Calculated properties

r2SCAN meta-GGA predicts that an O vacancy in the interface region of SiO2 on relaxed Si0.25Ge0.75(001) (0.1 Å into the Si0.25Ge0.75 from interface 1, total charge 0, reaction: Si-Si + H2 → Si-H + H-Si) (remark: one path at one site in one model; may include a change elsewhere in the stack; not checked against measurements) has an energy of the transition state relative to the neutral site alone and H2 in the gas of 2.31 eV and an energy of the final state relative to the neutral site alone and H2 in the gas of 0.31 eV.

HISS gives O vacancy close to the Si(001)/HfSiO4 interface (2.7 Å into the amorphous HfSiO4 from interface 1, the upper (001) face of Si against HfSiO4, total charge 0, reaction: the O vacancy + H2 → 2 H on its cations) (remark: one path at one site in one model; an end point may not be fully relaxed; more than one step, with one saddle converged; not checked against measurements) an energy of the transition state relative to the neutral site alone and H2 in the gas of 0.89 eV.